{"formula": "orthorhombic Sc2Te", "sg": "Pnma, No. 62", "xc": "r2SCAN, harmonic", "maximum phonon energy ħω_max (r²SCAN) [cm^-1]": 246, "r2SCAN minimum phonon frequency ω_min over cell-doubling modes (< 0 if imaginary) [cm^-1]": 22, "upper edge divided by lower edge of the lowest-frequency gap in the r2SCAN phonon spectrum (set to 1 without a gap)": 1, "RMS displacement of Te along one axis at 0 K (r2SCAN) [Å]": 0.0365, "average vibrational frequency of Te (r2SCAN) [cm^-1]": 117, "mean force constant of Te (r2SCAN) [N/m]": 120}